* amorphous HfO₂ with a surface OH density of 6.7 nm⁻², Cl atom (bonded to Si, and to Hf of the surface) of intact adsorbed SiCl4, adsorbate coverage of 0.84 per nm²: PBEsol ΔSCF on r2SCAN+rVV10 geometries (remark: not checked against measurements; one small patch, and a learned potential made the glass; at best metastable, as a reacted form is lower) core-level Cl 2p3/2 binding-energy shift (relative to Cl bonded to Si in gaseous SiCl4) -3.58 eV
* amorphous Al₂O₃ with a surface fluorine density of 7.2 nm⁻², Cl atom (bonded to 2 Al of the surface) of reacted HfCl4 (split into Cl3Hf (on F and O) and Cl (on Al)), adsorbate coverage of 0.90 per nm²: PBEsol ΔSCF on r2SCAN+rVV10 geometries (remark: not checked against measurements; one small patch, and a learned potential made the glass; the surface is metastable, as it has a lower form; other products may be lower) core-level Cl 2p3/2 binding-energy shift (relative to Cl bonded to Hf in gaseous HfCl4) -0.40 eV